{"compound": "Si2CGe", "space_group": "P3m1, No. 156", "system": "B substitutional on C (BC) (site 2 of 2), B doping level: 25%", "method": "revPBE", "density of states N(E) averaged over approximately EF ± 0.4 eV [states/eV per atom]": 0.165}